Formula & Space group & System & Theory & Remark & Result \\
\hline
HgZnS2 & I-42d & (110) surface & r2SCAN meta-GGA & - & surface formation energy 0.38 J/m2 \\
monoclinic Cu₂CdSiTe₂S₂ & C2, monoclinic & (100) surface plane & the study of adsorption in HSE06 (starting from r2SCAN's structures) & - & E_ad of H using HSE06 1.42 eV \\
orthorhombic CaBiCrO₅ & Pbca, orthorhombic & - & r2SCAN meta-GGA & - & formation enthalpy -2.19 eV per atom \\
tetragonal Be₈HgCd₇Si₁₆As₃₂ & I4̄, tetragonal & (100) surface plane & r2SCAN meta-GGA & - & surface formation energy 0.72 J/m2 \\
trigonal Y₂ZnGa₃ & P3m1, trigonal & - & r2SCAN meta-GGA & - & crystal elongation from the Wulff construction 1; particle flatness (Wulff model) 1.17; Wulff area fraction of the main facet family 37 %; Wulff-averaged surface energy 1.16 J/m2; 5 nm particle formation energy -0.502 eV per atom; Wulff shape sphericity Ψ 0.93 \\
hexagonal strontium stannate & P6₃/mmc, hexagonal & - & r2SCAN meta-GGA & - & bulk modulus B_0 116 GPa \\
trigonal V₃MoRu₂ & P3̄m1, trigonal & - & r2SCAN meta-GGA & - & volume 13.6 Å³ per atom \\
tetragonal Ba₅In₄Bi₅ & P4nc, tetragonal & - & r2SCAN meta-GGA & - & volume 37.2 Å³ per atom \\
tetragonal Ga₂GeTe₄ & I4̄, tetragonal & - & r2SCAN+rVV10 & - & volume 33.0 Å³ per atom \\
RbScO2 & P63/mmc & (0001) surface & r2SCAN meta-GGA & - & ionisation energy 1.27 eV \\
tetragonal RbCuMnTe₂ & I4̄m2, tetragonal & - & r2SCAN+rVV10 & - & volume 28.0 Å³ per atom \\
orthorhombic Zr₃SiO & Cmcm, orthorhombic & (010) surface plane & DFT (PBEsol) & - & surface formation energy 1.70 J/m2 \\
cubic MgCr₂Se₄ & Fd3̄m, cubic & - & HSE06 hybrid DFT & - & calculated minimum direct band gap 2.16 eV \\
orthorhombic potassium cuprate(III) & Cmcm, orthorhombic & (110) surface plane & r2SCAN meta-GGA & - & surface formation energy 0.23 J/m2 \\
hexagonal KCaPt₆B₂ & P6/mmm, hexagonal & (101̄1) surface plane & r2SCAN+rVV10 & - & work function Φ 3.26 eV \\
Sc5MgCo4 & P4/mmm & (001) surface & r2SCAN meta-GGA & on the Sc side of (001), C next to Sc, H to Co and Sc & r2SCAN dissociative adsorption energy of CH₄ (adjacent fragments) -0.74 eV \\